{"formula": "Pt2 Ta1", "sg": "Pnma", "case": "(001) surface plane, 12.8-Å-thick slab", "xc": "HSE06", "average DOS within approximately ±0.2 eV of the Fermi level [states/eV per atom]": 0.365}
{"formula": "Mg3VRh4", "sg": "P4/mmm", "case": "(110) surface, 10.8 Å film", "xc": "LDA", "average DOS within approximately ±0.2 eV of the Fermi level [states/eV per atom]": 0.664, "largest atomic spin magnetic moment [μB]": 0.014}
{"formula": "Cu1 Ge2 Sr2", "case": "thin (010)-oriented layer, slab thickness of about 9 Å, surface indexed in the ordered cell", "xc": "r²SCAN", "average DOS within approximately ±0.2 eV of the Fermi level [states/eV per atom]": 0.576}
{"formula": "Hf2Mo2C3", "sg": "C2/m", "case": "(001) surface, 15.6 Å film", "xc": "HSE06", "average DOS within approximately ±0.2 eV of the Fermi level [states/eV per atom]": 0.332}
{"formula": "Hf2 N3 Sc1", "sg": "P-3m1", "xc": "mBEEF", "average DOS within approximately ±0.2 eV of the Fermi level [states/eV per atom]": 0.244}
{"formula": "ZrAu2Al2", "sg": "P4/nmm", "xc": "v2-sregTM", "average DOS within approximately ±0.2 eV of the Fermi level [states/eV per atom]": 0.450}
{"formula": "IrPdSi2", "sg": "Pmc21", "case": "(010) surface, 18.2 Å film", "xc": "PBEsol", "average DOS within approximately ±0.2 eV of the Fermi level [states/eV per atom]": 0.218}
{"formula": "La4YGa5", "sg": "P4/mmm", "case": "(101) surface, 7.2 Å film", "xc": "PBEsol", "average DOS within approximately ±0.2 eV of the Fermi level [states/eV per atom]": 0.863}
{"formula": "Al5 Rh4 Ta1", "sg": "P4/mmm", "case": "(110) surface plane, 8.3-Å-thick slab", "xc": "SG4", "average DOS within approximately ±0.2 eV of the Fermi level [states/eV per atom]": 0.488}
{"formula": "RhSn4", "sg": "P4/nbm", "case": "(101) surface, 8.5 Å film", "xc": "HSE12", "average DOS within approximately ±0.2 eV of the Fermi level [states/eV per atom]": 0.303}
{"formula": "MgTaGe", "case": "(001) film, about 14 Å thick (on the ordered crystal's own axes), with Al for the outermost Mg", "xc": "HSE06", "average DOS within approximately ±0.2 eV of the Fermi level [states/eV per atom]": 0.368}
{"formula": "Np1 Pd2 Si2", "sg": "I4/mmm", "xc": "PBEsol+SOC", "remark": "not the ground state", "average DOS within approximately ±0.2 eV of the Fermi level [states/eV per atom]": 1.552, "largest atomic spin magnetic moment [μB]": 3.089, "maximum magnitude of the site-projected orbital moment [μB]": 3.130}
{"formula": "Ag1 Ga1 Zn1", "sg": "P3m1", "case": "(11-20) surface plane, 8.8-Å-thick slab", "xc": "LDA", "average DOS within approximately ±0.2 eV of the Fermi level [states/eV per atom]": 0.300}
{"formula": "Fe2 Rh1 Ti1", "sg": "F-43m", "xc": "PBEsol+SOC", "average DOS within approximately ±0.2 eV of the Fermi level [states/eV per atom]": 0.497, "largest atomic spin magnetic moment [μB]": 2.823, "maximum magnitude of the site-projected orbital moment [μB]": 0.059}
{"formula": "Ag2 Au3", "sg": "I4/mmm", "xc": "r²SCAN", "remark": "doubtful", "average DOS within approximately ±0.2 eV of the Fermi level [states/eV per atom]": 0.281}
{"formula": "Ba2 Mg1 Sr1", "sg": "P4/mmm", "case": "(110) surface plane, 12.2-Å-thick slab", "xc": "HSE06", "remark": "doubtful", "average DOS within approximately ±0.2 eV of the Fermi level [states/eV per atom]": 1.119}
{"formula": "Ag3 Mg1", "sg": "P6₃/mmc", "xc": "BEEF-vdW", "average DOS within approximately ±0.2 eV of the Fermi level [states/eV per atom]": 0.266}
{"formula": "Sb2 Sc2 Y1 Zr1", "sg": "I4mm", "xc": "LDA", "average DOS within approximately ±0.2 eV of the Fermi level [states/eV per atom]": 1.137}
{"formula": "YCuBi2", "sg": "P4/nmm", "case": "(100) surface, 9.0 Å film", "xc": "N12", "average DOS within approximately ±0.2 eV of the Fermi level [states/eV per atom]": 0.460}
{"formula": "Au5 Cu2", "sg": "C2/c", "case": "(001) surface plane, 3.6-Å-thick slab", "xc": "r²SCAN+SOC", "average DOS within approximately ±0.2 eV of the Fermi level [states/eV per atom]": 0.364}
{"formula": "Mo7 V5", "sg": "C2/m", "case": "(100) surface plane, 19.4-Å-thick slab", "xc": "AM05", "average DOS within approximately ±0.2 eV of the Fermi level [states/eV per atom]": 0.748}
{"formula": "Co1 La1 Sb2", "sg": "P4/nmm", "case": "(100) surface plane, 10.9-Å-thick slab", "xc": "HSE06", "average DOS within approximately ±0.2 eV of the Fermi level [states/eV per atom]": 0.256, "spin polarisation of the electronic states near the Fermi level [%]": -10.01, "largest atomic spin magnetic moment [μB]": 1.918}
{"formula": "SnAu", "case": "(110) film, about 15 Å thick, with Bi for the outermost Sn", "xc": "PBEsol", "average DOS within approximately ±0.2 eV of the Fermi level [states/eV per atom]": 0.405}
{"formula": "B2 Hf1 Ni2", "sg": "I4/mmm", "case": "(100) surface plane, 8.5-Å-thick slab", "xc": "HSE06", "average DOS within approximately ±0.2 eV of the Fermi level [states/eV per atom]": 0.497}
{"formula": "Ag2 Al4 Ni1", "sg": "I4mm", "case": "(100) surface plane, 7.1-Å-thick slab", "xc": "r²SCAN", "remark": "doubtful: the cells may differ in a second way, such as a distortion that only some of them made, so their differences needn't come from the stated change", "average DOS within approximately ±0.2 eV of the Fermi level [states/eV per atom]": 0.348}
{"formula": "Ca3 N3 W1", "sg": "P6₃/m", "case": "(0001) surface plane, 7.5-Å-thick slab", "xc": "r²SCAN", "remark": "doubtful", "average DOS within approximately ±0.2 eV of the Fermi level [states/eV per atom]": 0.243}
{"formula": "Al3 Cu3 Pt4", "sg": "P3m1", "case": "(11-20) surface plane, 8.3-Å-thick slab", "xc": "WC", "average DOS within approximately ±0.2 eV of the Fermi level [states/eV per atom]": 0.357}
{"formula": "C3 Mo2 V2", "sg": "C2/m", "case": "(001) surface plane, 10.2-Å-thick slab", "xc": "mBEEF", "average DOS within approximately ±0.2 eV of the Fermi level [states/eV per atom]": 0.565}
{"formula": "BaMn2Ge2", "sg": "I4/mmm", "case": "(100) surface, 6.0 Å film", "xc": "SOGGA", "average DOS within approximately ±0.2 eV of the Fermi level [states/eV per atom]": 0.591, "spin polarisation of the electronic states near the Fermi level [%]": 36.82, "largest atomic spin magnetic moment [μB]": 2.620}
{"formula": "Cu1 Ga1 V2", "sg": "P2₁/m", "case": "(010) surface plane, 6.2-Å-thick slab", "xc": "PBEsol", "average DOS within approximately ±0.2 eV of the Fermi level [states/eV per atom]": 0.853}
{"formula": "Cs2Rh2NiS4", "sg": "Fmmm", "case": "(110) surface, 7.6 Å film", "xc": "r²SCAN", "average DOS within approximately ±0.2 eV of the Fermi level [states/eV per atom]": 0.582, "spin polarisation of the electronic states near the Fermi level [%]": 19.61, "largest atomic spin magnetic moment [μB]": 0.498}
{"formula": "Co2CuAl3", "sg": "P4/mmm", "xc": "PBEsol", "average DOS within approximately ±0.2 eV of the Fermi level [states/eV per atom]": 0.399, "arithmetic mean of the Voigt and Reuss shear moduli [GPa]": 100.5, "VRH Young's modulus [GPa]": 251.7, "elastic stiffness constant C11 [GPa]": 276.3, "elastic stiffness constant C12 [GPa]": 118.3, "elastic stiffness constant C13 [GPa]": 127.7}